| crystal | case | functional | remark | binding energy (positive if bound) relative to interstitial H 5.0 Å into the amorphous InGaZnO4 (Fermi level at mid-gap of amorphous InGaZnO4) [eV] |
|---|---|---|---|---|
| nitrogen on oxygen's site with extra hydrogen near the interface of amorphous SiO2 on amorphous InGaZnO4, model 2 | 1.5 Å from interface 1 on the amorphous InGaZnO4 side | r2SCAN meta-GGA | one site in one model; the defect moves or rebonds away from this site; an unsure charge correction; not checked against measurements | 0.20 |